At the r²SCAN ΔSCF on r²SCAN+rVV10 geometries level, a surface Hf atom (bonded to 6 O, and to F of the adsorbate; 3.1 Å below the adsorbate-free surface's top heavy atom) beside intact adsorbed WF6 on amorphous HfO2 with 6.7 OH per nm² (coverage 0.84 per nm²) (remark: its lab check passed, but had no case like this; one small patch, and a learned potential made the glass; partly dissociated, with a bond stretched by over 18%; a bond of the surface opens; less sure for a transition metal in a compound) shows a ΔE_B(Hf 4f7/2) relative to the substrate line of 0.73 eV, a Hf 4f7/2 BE shift from the substrate line (initial-state part only) of 0.62 eV and a final-state relaxation term in BE(Hf 4f7/2) − BE(substrate Hf 4f7/2) of 0.11 eV.